Computed values

| Crystal | Space group | Case | Functional | Remark | Result |
|---|---|---|---|---|---|
| H2PbS2 | No. 164 | - | LDA | - | modulus of rigidity (Hill average) 6.75 GPa; Young's modulus (Voigt–Reuss–Hill average) 18.44 GPa; elastic tensor component C11 37.02 GPa; elastic tensor component C12 26.50 GPa; elastic tensor component C13 16.15 GPa |
| AgCu | No. 11 | - | HSE | without LO-TO splitting | highest Γ-point phonon frequency 185 1/cm |
| InPd3Sc4 | No. 166 | - | r²SCAN+rVV10 | - | D(E) averaged from about 0.2 eV below to about 0.2 eV above E_F 0.549 states/eV per atom |
| Ge5SnV3 | No. 5 | - | HISS+SOC | - | D(E) averaged from about 0.2 eV below to about 0.2 eV above E_F 0.318 states/eV per atom |
| IrNi4W | No. 216 | -1.5% biaxial strain in the (001) plane | MACE-MPA-0 (machine-learned potential) | - | atomic volume 11.8 Å³ per atom |
| Cl4KLa | No. 123 | on the lattice of KLaBr4 | GGA-PBEsol | - | theoretical band gap E_g 3.28 eV |
| CGe4Si7 | No. 156 | -1.5% biaxial strain in the (0001) plane | HISS | - | theoretical direct gap E_g,dir 0.307 eV; E(ε) − E(0) 6.425 meV atom⁻¹; mean in-plane stress (negative in compression) -3.707 GPa |
| AlTiV | No. 107 | on the lattice of CoVAl | GGA-PBEsol | - | net spin moment 0.07 Bohr magnetons per atom |
| Co6MoRh | No. 123 | - | OFR2 | - | atomic volume 11.2 Å³ per atom |
| ZrNbMn2Ge2 | P4mm | - | PET-OMat-S (machine-learned potential) | - | incompressibility 145 GPa |
| Br3CsYb | No. 221 | - | MACE-MPA-0 (machine-learned potential) | - | atomic volume 38.0 Å³ per atom |
| AlCoCu | No. 107 | - | GGA-PBEsol | - | lowest q = 0 optical phonon frequency ν_opt (minus sign if imaginary) 210.6 1/cm |
| Br2HTl | No. 140 | +3% shear strain between [110] and [001] | HSEsol | - | electron effective mass m* 0.31 m_0 |
| AgO4Re | No. 110 | - | PBE0 | doubtful: the cell isn't fully relaxed | lowest q = 0 optical phonon frequency ν_opt (minus sign if imaginary) 18.82 1/cm |
| Ga6ScY | No. 123 | - | GGA-PBEsol | - | E_form -0.56 eV atom⁻¹ |
| Ni4PtSi6W | No. 99 | - | SevenNet-l3i5 (machine-learned potential) | - | E_form -0.39 eV atom⁻¹ |